DFT results

CaPt₂O₆ (P3̄1m); HSE; size of the largest magnetic moment inside any platinum atomic sphere: 0.32 μB; size of the largest magnetic moment inside any oxygen atomic sphere: 0.18 μB
NaZnF₄ (P2₁/c); HSE; size of the largest magnetic moment inside any zinc atomic sphere: 0.32 μB; size of the largest magnetic moment inside any fluorine atomic sphere: 0.19 μB
KVHBP2O9 (P-1); HSE; size of the largest magnetic moment inside any vanadium atomic sphere: 1.55 μB
AgCu₆VMo₅O₂₄ (P1); HSE; size of the largest magnetic moment inside any copper atomic sphere: 0.78 μB
V₃O₇ (C2/c); HSE; size of the largest magnetic moment inside any vanadium atomic sphere: 0.71 μB; size of the largest magnetic moment inside any oxygen atomic sphere: 0.11 μB
K2InMoF6 (Pmmn); HSE; size of the largest magnetic moment inside any molybdenum atomic sphere: 1.68 μB
Rb₃CaCe₂S₆ (C2/m); HSE; size of the largest magnetic moment inside any cerium atomic sphere: 0.63 μB
Ce₄MoO₁₀ (R3̄m); HSE; size of the largest magnetic moment inside any molybdenum atomic sphere: 1.21 μB